Simulation summary

C interstitial at the asymmetric 22° (10 -9 -1 7)/(5 -11 6 7) grain boundary in hcp Ru, site at rank 63 of 101 in descending stability according to a machine-learned interatomic potential, solute atoms per area 0.84 nm⁻² by RPBE (remark: not checked against measurements) → binding energy relative to the solute's most stable bulk Ru site, negative when bound -0.37 eV